First-principles data

Ca₂NiN₂ (calcium nickel nitride) in I4/mmm, temperature: 600 K by r2SCAN → frequency below which heat is carried (50%) 112 cm-1, frequency below which heat is carried (90%) 229 cm-1
wurtzite aluminium antimonide in P6₃mc by HSE06 + SOC → undoped conductivity over relaxation time (a, 900 K) 0.0020 ×10¹⁸ per Ω m s, undoped conductivity over relaxation time (c, 900 K) 0.0013 ×10¹⁸ per Ω m s
Gd₃AlCrS₇ (gadolinium aluminum chromium sulfide) in P1 by r2SCAN → rms displacement along one axis at 298 K (Gd) 0.093 Å, rms displacement along one axis at 298 K (Al) 0.089 Å, rms displacement along one axis at 298 K (Cr) 0.092 Å, rms displacement along one axis at 298 K (S) 0.092 Å
SrP₃ (strontium phosphide) in C2/m, electron carriers by HSE06 + SOC → Seebeck coefficient at 900 K (doping 1e+18 per cm³) -534 μV/K, Seebeck coefficient at 900 K (doping 1e+19 per cm³) -417 μV/K, Seebeck coefficient at 900 K (doping 1e+20 per cm³) -230 μV/K, Seebeck coefficient at 900 K (doping 1e+21 per cm³) -77 μV/K